Ba2 F24 P1 V3 (space group #160) by derived from DFT (r²SCAN) => r2SCAN mean-field band gap underlying one-shot GW 3.27 eV
Be1 Ni1 Si1 (space group #62) by r2SCAN meta-GGA => bulk modulus 174 GPa
CsNdHgPo3 (space group Cmcm) by HSE06 hybrid DFT (remark: 4f levels left out) => computed direct gap E_g^dir 0.95 eV
B3 Be21 Fe4 (space group #166) by r2SCAN meta-GGA => mean atomic volume 8 A^3/atom
Th3N4 (space group I-43d) by r2SCAN meta-GGA => formation enthalpy -1.7 eV per atom [measured: Th3N4 (R-3m): formation enthalpy = -1290 kJ/mol (298 K)]
N3 Rh1 Ti4 (space group #166) by r2SCAN meta-GGA => mean atomic volume 11 A^3/atom
B2 N1 Ti4 (space group #166) by r2SCAN meta-GGA (remark: the magnetic order is undecided) => maximum atomic magnetic moment μ_max 0.06 μB, spontaneous magnetization 0.07 T, magnitude of the spin polarisation P at the Fermi energy 35 %, energy of the lowest non-ferromagnetic order relative to the ferromagnetic state 1 meV per magnetic atom
Ag3 Bi2 Sn5 (space group #65) by r²SCAN+rVV10 => calculated density 8.73 g/cm³, energy relative to competing phases 68 meV atom⁻¹, cohesion energy 3.12 eV per atom, density of states at the Fermi level 0.43 per eV per atom
B11 O3 S9 (space group #143) by HSE06 hybrid DFT => computed band gap 3.5 eV
Bi1 P1 Ta7 (space group #129) by r²SCAN+rVV10 => magnetization M 0.0 μB/atom
In2 Ni1 Sb3 (space group #3) by r²SCAN+rVV10 => calculated density 6.34 g/cm³, energy relative to competing phases 46 meV atom⁻¹, cohesion energy 3.28 eV per atom, density of states at the Fermi level 0.20 per eV per atom
Ba2 Ni2 O5 (space group #155) by r²SCAN+U => energy of the lowest non-ferromagnetic order relative to the ferromagnetic state -93 meV per magnetic atom
Ca4 N1 O4 Sc1 (space group #139) by r²SCANh => magnetization M 0.0 μB/atom
Ba3 Bi4 Sn3 (space group #11) by r2SCAN meta-GGA => mean atomic volume 39 A^3/atom
ScW2N5 (space group P-1) by r2SCAN meta-GGA => calculated density 7.53 g/cm³, energy relative to competing phases 64 meV atom⁻¹, cohesion energy 6.32 eV per atom, density of states at the Fermi level 0.06 per eV per atom
langbeinite-type Tl2Mn2(SO4)3 by r²SCAN+U+rVV10 => calculated density 5.13 g/cm³, energy relative to competing phases -20 meV atom⁻¹ [measured: density = 5.015 g/cm³ (langbeinite, X-ray density)]